Calculated properties

| Formula | Case | Method | Remark | Result |
|---|---|---|---|---|
| V_O near the HfSiO4/Si(001) interface | 1.2 Å into the amorphous HfSiO4 from interface 2, the lower (001) face of Si against HfSiO4, at a site bonded to 1 Hf + 1 Si, Fermi level at the VBM of Si, against O2 molecules | r²SCAN | one site in one model; not checked against measurements | formation energy (charge +1) 6.45 eV; formation energy (charge 0) 5.90 eV |
| Cu(P(CH3)3)Cp adsorbed on Al-terminated θ-CuAl2(001) precovered with 16.4 H per nm² | A = 1.83 nm² | optB88-vdW//rev-vdW-DF2 | the same calculation in rev-vdW-DF2 missed its lab check on clean surfaces; may include a further rebuilding of the surface | formation energy (against Cu(P(CH3)3)Cp(g)) -0.96 eV; change in adsorption energy from the clean surface (positive if weaker) 0.97 eV |
| near-interface H interstitial at coherently strained In0.5Ga0.5P on GaAs(001) | 0.4 Å into the GaAs from interface 1, bonded to 1 P at charge +1, bonded to 1 Ga at charge -1, Fermi level at the VBM of GaAs, against H2 molecules | HISS | one site in one model; not checked against measurements | formation energy (charge +1) 0.41 eV; formation energy (charge 0) 1.90 eV |
| Rh(CH2CHCH2)2 adsorbed on Rh(111) with an I precoverage of 3.8 nm⁻² | A = 1.57 nm² | optB88-vdW//rev-vdW-DF2 | the same calculation in rev-vdW-DF2 missed its lab check on clean surfaces | formation energy (against Rh(s), CH4(g) and H2(g)) 5.44 eV |
| Al(Me-amd)(C2H5) adsorbed on Al-terminated NiAl(100) | Me-amd: N,N'-dimethylacetamidinate | optB88-vdW//rev-vdW-DF2 | the same calculation in rev-vdW-DF2 missed its lab check | formation energy (against Al(s), CH4(g), NH3(g) and H2(g)) 1.51 eV |
| atomic hydrogen adsorbed on iridium (211) with fluorine preadsorbed at 12.8 atoms/nm² | A = 1.09 nm² | RPBE//rev-vdW-DF2 | the same calculation in rev-vdW-DF2 missed its lab check on clean surfaces | formation energy (against H2(g)) -0.08 eV; change in adsorption energy from the clean surface (positive if weaker) 0.57 eV |
| Al vacancy near the heterointerface of Al0.25Ga0.75N grown pseudomorphically on GaN(0001) | 6.1 Å into the Al0.25Ga0.75N from interface 2, the N face, (000-1), of GaN against Al0.25Ga0.75N, at a site bonded to 4 N, Fermi level at the VBM of GaN, against fcc Al | HISS | one site in one model; a hybrid's energy for a metal is a doubtful reference; not checked against measurements | formation energy (charge 0) 10.10 eV; formation energy (charge -1) 11.71 eV; formation energy (charge -2) 13.87 eV |
| cyclo[CCHCHCHCH] adsorbed on Al-terminated RuAl(100) precovered with 3.7 I per nm² | 1.07 nm² cell | optB88-vdW//rev-vdW-DF2 | the same calculation in rev-vdW-DF2 missed its lab check on clean surfaces | formation energy (against CH4(g) and H2(g)) 5.49 eV; change in adsorption energy from the clean surface (positive if weaker) 0.26 eV |